Simulation summary

## langasite-type Ba3Zn3(TeO6)(PO4)2
r²SCAN results
net spin moment: 0.00 μB/atom

## Li4Ti2V3O10 (P-1)
r2SCAN+U results
bulk modulus B: 128 GPa

## Ba3Au3Zn (C2/m)
r2SCAN+rVV10 results
cell volume per atom: 30.5 Å³/atom

## L12 Pd3Sn (Pm-3m), (211) surface
LDA results
specific surface energy: 1.82 J m-2

## Cu8As(310) (I4/mmm)
r²SCAN results
vacuum work function: 4.58 eV

## PrNbO4 (C2/c)
HSE results
remark: 4f levels left out
computed bandgap energy: 5.35 eV

## Zr2InN (P63/mmc), (10-10) surface
r²SCAN results
r2SCAN molecular adsorption energy of H2O: -0.84 eV

## MnFe14Rh (Cmmm)
r²SCAN results
ρ: 8.01 g/cm^3
energy relative to competing phases: 45 meV per atom
cohesive energy: 4.64 eV/atom
DOS at the Fermi level: 0.57 per eV per atom

## SrGd2BeO5 (Pna2_1)
r²SCAN results
formation energy: -3.38 eV/atom

## La2Be2GeO7 (P-421m), (111) surface
r²SCAN results
specific surface energy: 1.18 J m-2

## praseodymium indate(11-20) (P6_3cm)
r²SCAN results
specific surface energy: 0.88 J m-2

## NbPd2Te3(10-1) (P2_1/m)
r2SCAN+rVV10 results
specific surface energy: 0.22 J m-2

## Ti2VO6 (P4_2/mnm)
HSE results
maximum local magnetic moment: 0.80 Bohr magnetons
saturation magnetisation μ_0M_s: 0.00 T
energy gain of the FM state over the most stable alternative spin configuration: -2 meV per magnetic atom

## Sc5Pd2Ga5 (Immm)
r²SCAN results
formation energy: -0.75 eV/atom

## Li2Co3NbO8 (P6_3mc), neutral missing O atom (v(O))
r2SCAN+rVV10 results
net moment change per monovacancy (ΔM_vac): 0.00 Bohr magnetons

## LaAu4Ge2(151) (Cmmm)
r²SCAN results
vacuum work function: 4.41 eV

## In7AlSi8O28 (C2)
r2SCANh results
net spin moment: 0.00 μB/atom

## P4S3I2 (P-1)
r2SCAN+rVV10 results
bulk modulus B: 10 GPa

## YNiGe2(001) (Cmcm), without spin polarization
r²SCAN results
specific surface energy: 1.06 J m-2

## orthorhombic chromium vanadate, ion: H, by: interstitial, directions: 1
r2SCAN+U (on a learned potential's structures, which DFT didn't relax again where its forces were small, with any size correction from that potential's own relaxations) results
remark: here with no correction for the supercell's size
lowest energy barrier for long-range migration of interstitial H: 0.209 eV

## LuVO3 perovskite
HSE results
cell volume per atom: 10.9 Å³/atom

## NdPt2Zn9 (I41/amd)
r²SCAN results
formation energy: -0.48 eV/atom

## Y3ScO6 (Ia-3), Cr replacing Y (Cr(Y))
the study of a defect (r2SCAN, against HSE06's band edges) results
defect formation energy at mid-gap under the most favorable growth conditions: 1.46 eV

## HfB (Cmcm)
r²SCAN results
net spin moment: 0.00 μB/atom

## Rh2In5(31-1) (C2/m)
r²SCAN results
r2SCAN molecular adsorption energy of H2: -0.33 eV

## indium arsenide (P4/nmm)
r2SCAN+rVV10 results
exfoliation energy (E_exf): 32.3 meV/Å^2
exfoliation energy without dispersion correction: 15.67 meV/Å^2

## bismuth oxyselenide(001) (I4/mmm)
band alignment in G0W0 (on r2SCAN's bands) results
remark: about 1.2 eV more on a face of like energy
E_CBM − E_CBM(CdTe) for the most stable facet in G₀W₀: -0.50 eV

## SrSm2FeS5 (I4/mcm)
r²SCAN results
remark: 4f moments left out; the magnetic order is undecided
maximum local magnetic moment: 3.22 Bohr magnetons
saturation magnetisation μ_0M_s: 0.23 T
magnitude of the spin polarization at the Fermi level: 100 %
energy gain of the FM state over the most stable alternative spin configuration: -2 meV per magnetic atom

## ordered MgIn0.25Ga1.75SnN4 (I-4)
r2SCANh results
net spin moment: 0.00 μB/atom

## Mg2Mn2Ta2O9 (P-3c1), gap: HSE06, wavelength: 589, thickness: 500
r2SCAN with independent particles and HSE06's gap, where absorption reaches 1 per μm results
remark: by direct transitions alone, 0.27 eV above the indirect gap
photon energy at which the absorption coefficient reaches 1 μm⁻¹: 4.47 eV

## Zr8Sn4CN3 (P-3m1), neutral missing N atom (v(N)), at the N-rich extreme
r²SCAN results
energy of formation: 3.75 eV

## Cd2ZnTe2Se (Cmc2_1)
r²SCAN results
G-modulus: 17 GPa
Young's modulus: 46 GPa